* monoclinic RbLiCd2Cl6 [C2/c]: r2SCAN+rVV10 first-neighbor distance r(Li–Cl) 2.31 Å, first-neighbor distance r(Cd–Cl) 2.44 Å, first-neighbor distance r(Rb–Cl) 3.16 Å
* orthorhombic Sr2Al6O11 [Pnnm]: r2SCAN meta-GGA elastic stiffness C44 49.5 GPa, elastic stiffness C55 80.8 GPa, elastic stiffness C66 72.7 GPa
* tetragonal CrNi12Ga3 [P4/mmm]: r2SCAN meta-GGA bulk resistivity times mean free path along the axis where the product is largest 35.5 ×10⁻¹⁶ Ω m², spin polarization P of the electric current 25 %
* orthorhombic Y2Pd4Ga3 [Cmce]: r2SCAN meta-GGA mean Y Bader volume 15.3 Å³, mean Pd Bader volume 21.0 Å³, mean Ga Bader volume 15.2 Å³
* trigonal Am2O2S [P-3m1]: r2SCAN meta-GGA volume per atom 18 Å3/atom
* tetragonal PrOs4B4 [P42/n]: r2SCAN meta-GGA ε2 at 3 eV excluding the intraband (Drude) term 19, ε2 at 5 eV excluding the intraband (Drude) term 12
* trigonal BiHfTaO6 [P-31c]: r2SCAN meta-GGA mean Bi Bader volume 18.0 Å³, mean Hf Bader volume 10.0 Å³, mean Ta Bader volume 9.0 Å³, mean O Bader volume 14.4 Å³
* PaNiBN [P4/nmm]: r2SCAN meta-GGA mean imaginary dielectric constant ε₂ due to interband transitions at wavelengths of 800 to 2500 nm 33
* triclinic C14H6Dy2K2O18 [P-1]: r2SCAN+rVV10 average QTAIM charge of K 0.90 e, average QTAIM charge of Dy 2.32 e, average QTAIM charge of H 0.46 e, average QTAIM charge of C 0.99 e, average QTAIM charge of O -1.28 e
* monoclinic Dy4BIBr4 [C2/m]: r2SCAN+rVV10 density of states at the Fermi level with spin-orbit coupling 0.38 per eV per atom
* YAuSn [P63mc]: r2SCAN meta-GGA Y 4d partial density of states at the Fermi level per eV per Y atom 0.23, Au 5d partial density of states at the Fermi level per eV per Au atom 0.033, Sn 5s partial density of states at the Fermi level per eV per Sn atom 0.004, Sn 5p partial density of states at the Fermi level per eV per Sn atom 0.065
* La4Mg3Al [R-3m]: r2SCAN meta-GGA first-neighbor distance r(La–Al) 3.31 Å, first-neighbor distance r(La–Mg) 3.34 Å